Relaxed structures from a DFT study of the reaction Rh(acac)(cod)* → Rh(cod)* + acac* on Rh(111) precovered with 2.5 CH3 per nm²

They can include metastable forms and reference structures, such as a clean host or a free molecule. Learned potentials proposed many of the starting structures, and made any amorphous part.

A slab (C4H12Rh100), relaxed in rev-vdW-DF2 with the first 50 atoms held:
116
Lattice="13.4753 0 0 -6.7377 11.67 0 0 0 25" pbc="T T F"
Rh 0 1.556 6
Rh 2.695 1.556 6
Rh 5.39 1.556 6
Rh 8.085 1.556 6
Rh 10.78 1.556 6
Rh -1.347 3.89 6
Rh 1.348 3.89 6
Rh 4.043 3.89 6
Rh 6.738 3.89 6
Rh 9.433 3.89 6
Rh -2.695 6.224 6
Rh 0 6.224 6
Rh 2.695 6.224 6
Rh 5.39 6.224 6
Rh 8.085 6.224 6
Rh -4.043 8.558 6
Rh -1.347 8.558 6
Rh 1.348 8.558 6
Rh 4.043 8.558 6
Rh 6.738 8.558 6
Rh -5.39 10.892 6
Rh -2.695 10.892 6
Rh 0 10.892 6
Rh 2.695 10.892 6
Rh 5.39 10.892 6
Rh 1.348 0.778 8.2
Rh 4.043 0.778 8.2
Rh 6.738 0.778 8.2
Rh 9.433 0.778 8.2
Rh 12.128 0.778 8.2
Rh 0 3.112 8.2
Rh 2.695 3.112 8.2
Rh 5.39 3.112 8.2
Rh 8.085 3.112 8.2
Rh 10.78 3.112 8.2
Rh -1.347 5.446 8.2
Rh 1.348 5.446 8.2
Rh 4.043 5.446 8.2
Rh 6.738 5.446 8.2
Rh 9.433 5.446 8.2
Rh -2.695 7.78 8.2
Rh 0 7.78 8.2
Rh 2.695 7.78 8.2
Rh 5.39 7.78 8.2
Rh 8.085 7.78 8.2
Rh -4.043 10.114 8.2
Rh -1.347 10.114 8.2
Rh 1.348 10.114 8.2
Rh 4.043 10.114 8.2
Rh 6.738 10.114 8.2
Rh 2.69 0.006 10.37
Rh 8.093 0.002 10.358
Rh 10.79 0.003 10.387
Rh 1.349 2.323 10.376
Rh 4.033 2.327 10.372
Rh 6.738 2.332 10.363
Rh 9.446 2.324 10.375
Rh 12.125 2.324 10.375
Rh -0.001 4.658 10.361
Rh 2.694 4.663 10.356
Rh 5.389 4.663 10.358
Rh 8.091 4.668 10.364
Rh 10.779 4.667 10.357
Rh -4.043 7.012 10.372
Rh -1.35 7.002 10.357
Rh 1.348 7.002 10.357
Rh 4.045 7.005 10.359
Rh 6.739 7.009 10.36
Rh -5.382 9.338 10.368
Rh -2.706 9.335 10.376
Rh -0.003 9.336 10.36
Rh 2.701 9.343 10.359
Rh 5.394 9.35 10.378
Rh -1.352 11.667 10.358
Rh 6.731 11.665 10.371
Rh 0.005 1.562 12.525
Rh 5.398 1.556 12.525
Rh 8.074 1.551 12.526
Rh -1.34 3.903 12.525
Rh 1.353 3.897 12.526
Rh 4.047 3.895 12.526
Rh 6.739 3.89 12.531
Rh 9.429 3.894 12.526
Rh -2.689 6.221 12.523
Rh 0.007 6.223 12.527
Rh 2.697 6.222 12.527
Rh 5.39 6.212 12.529
Rh 8.083 6.215 12.528
Rh 4.033 8.541 12.527
Rh 6.734 8.537 12.521
Rh -1.337 8.554 12.524
Rh 1.348 8.554 12.529
Rh -5.38 10.893 12.511
Rh -2.682 10.893 12.521
Rh 0.008 10.889 12.528
Rh 2.689 10.884 12.525
Rh 10.778 1.571 12.644
Rh 5.404 10.874 12.644
Rh 2.7 1.555 12.665
Rh -4.04 8.553 12.659
C 2.683 1.47 14.746
C 10.617 1.811 14.712
C -4.06 8.605 14.741
C 5.627 10.58 14.7
H 6.263 9.711 14.935
H 10.005 2.689 14.971
H 1.856 0.824 15.078
H 10.152 0.901 15.115
H 3.643 1.063 15.095
H 11.634 1.937 15.113
H 2.542 2.491 15.128
H 8.575 7.994 15.102
H -3.108 8.195 15.108
H -4.176 9.647 15.076
H 4.622 10.419 15.116
H 6.076 11.492 15.118
